DFT results

r2SCAN+rVV10 run on parallel bilayer of GaS with its upper layer shifted 5/12 of the cell's long diagonal from AbbA AbbA stacking, under a vertical pressure of 4 GPa, sites lettered from the bottom, anions in capitals, AbbA BccB is at 1/3 (remark: not checked against measurements) finished: ΔE (ΔH) relative to AbbA BccB stacking = 22.96 meV per unit cell, d_int (distance between the layers' facing atomic planes) = 2.818 Å, electrostatic potential difference (vacuum above minus vacuum below) = -19.6 mV
HSE06-D3(BJ) on r2SCAN+rVV10 geometries run on a parallel bilayer of GaSe in AbbA AbbA stacking, under a vertical pressure of 1 GPa, sites lettered from the bottom, anions in capitals (remark: not checked against measurements; sensitive to the layer spacing, which this method didn't relax) finished: ΔE (ΔH) relative to AbbA BccB stacking = 152.64 meV per unit cell